DFT results

compound & space group & system & theory & remark & result \\
\hline
Fe-Co-Au compound Fe2CoAu & Pmmm, orthorhombic & - & LDA & - & electronic density of states near the Fermi level (within about 0.2 eV) 0.832 states/eV per atom; mean carrier speed at the Fermi energy 3.093 10⁵ m/s; spin polarisation of the electronic states near the Fermi level -55.87 %; maximum local spin moment 2.624 μB \\
TiGeSi & C2/c & (001) surface, 4.3 Å film & WC & - & electronic density of states near the Fermi level (within about 0.2 eV) 0.754 states/eV per atom \\
copper zirconium phosphide Cu2ZrP2 & P-3m1, trigonal & - & revPBE & - & electronic density of states near the Fermi level (within about 0.2 eV) 0.136 states/eV per atom \\
indium bismuthide & F-43m, cubic & (110) face, 14.5 Å thick & GGA-PBEsol & doubtful & electronic density of states near the Fermi level (within about 0.2 eV) 0.058 states/eV per atom \\
Mo-Ru compound MoRu3 & P6_3/mmc, hexagonal & (0001) face, 6.5 Å thick & GGA-PBE & - & electronic density of states near the Fermi level (within about 0.2 eV) 1.053 states/eV per atom \\
Mg-Y-Ag compound MgYAg & P-62m, hexagonal & - & optB88-vdW & - & electronic density of states near the Fermi level (within about 0.2 eV) 0.892 states/eV per atom \\
molybdenum rhenium sulfide MoReS4 & Cm, monoclinic & two-dimensional (2D) nanosheet, 1L nanosheet & PBE+D3(BJ) & - & electronic density of states near the Fermi level (within about 0.2 eV) 0.510 states/eV per atom \\
vanadium silicide VSi & Amm2, orthorhombic & - & GGA-PBEsol & - & electronic density of states near the Fermi level (within about 0.2 eV) 0.563 states/eV per atom; mean carrier speed at the Fermi energy 4.352 10⁵ m/s \\
delta′-dititanium nitride & - & (110) face, 4.4 Å thick & GGA-PBE & - & electronic density of states near the Fermi level (within about 0.2 eV) 1.312 states/eV per atom \\
rammelsbergite (nickel diarsenide) & - & (100) face, 9.5 Å thick & GGA-PBE & - & electronic density of states near the Fermi level (within about 0.2 eV) 0.329 states/eV per atom \\
NbW2S3Se3 & Cm, monoclinic & two-dimensional (2D) nanosheet, 1L nanosheet & LDA & - & electronic density of states near the Fermi level (within about 0.2 eV) 0.396 states/eV per atom \\
Nb2CN & P3m1 & (11-20) surface, 4.9 Å film & GGA-PBEsol & - & electronic density of states near the Fermi level (within about 0.2 eV) 0.361 states/eV per atom \\
cobalt iridium silicide CoIrSi4 & P4/mmm, tetragonal & (101) face, 6.4 Å thick & vdW-DF & - & electronic density of states near the Fermi level (within about 0.2 eV) 0.485 states/eV per atom \\
titanium vanadium carbide TiVC2 & P4/mmm, tetragonal & (110) face, 4.2 Å thick & r²SCAN & - & electronic density of states near the Fermi level (within about 0.2 eV) 0.415 states/eV per atom \\
ScSbSeTe2 & R3m, rhombohedral & two-dimensional (2D) nanosheet, 3-layer stack & PBE+D3(BJ) & doubtful & electronic density of states near the Fermi level (within about 0.2 eV) 0.213 states/eV per atom \\
manganese nickel germanide MnNi2Ge2 & Cmcm, orthorhombic & (001) face, 9.9 Å thick & GGA-PBE & - & electronic density of states near the Fermi level (within about 0.2 eV) 0.597 states/eV per atom; spin polarisation of the electronic states near the Fermi level -7.57 %; maximum local spin moment 3.161 μB \\
palladium nickel silicide PdNiSi4 & R-3m, rhombohedral & (11-20) face, 7.9 Å thick & GGA-PBEsol & - & electronic density of states near the Fermi level (within about 0.2 eV) 0.288 states/eV per atom \\
ordered Na0.5Li0.5O2 & P2/m, monoclinic & (110) face, 5.1 Å thick & PBE+D3(BJ) & - & electronic density of states near the Fermi level (within about 0.2 eV) 0.999 states/eV per atom \\
InZrCN & - & (110)-oriented slab, about 9 Å thick, orientation given in the ordered crystal's axes, with gallium in place of the outermost indium & GGA-PBE & - & electronic density of states near the Fermi level (within about 0.2 eV) 0.256 states/eV per atom \\
AgCu & - & (001) film, about 9 Å thick & optB86b-vdW & - & electronic density of states near the Fermi level (within about 0.2 eV) 0.284 states/eV per atom \\
L10 NiFe & - & (110) face, 10.7 Å thick & GGA-PBEsol & - & electronic density of states near the Fermi level (within about 0.2 eV) 0.856 states/eV per atom; maximum local spin moment 2.975 μB \\
FeB-type hafnium monosilicide & - & (100) face, 6.8 Å thick & LDA & doubtful: the k-mesh, or the interpolation on it, may be too coarse & electronic density of states near the Fermi level (within about 0.2 eV) 0.452 states/eV per atom \\
cobalt nickel silicide CoNiSi2 & P2_1, monoclinic & - & GGA-PBE & - & electronic density of states near the Fermi level (within about 0.2 eV) 0.420 states/eV per atom \\
In & - & (001) film, about 7 Å thick & r²SCAN & doubtful & electronic density of states near the Fermi level (within about 0.2 eV) 0.333 states/eV per atom \\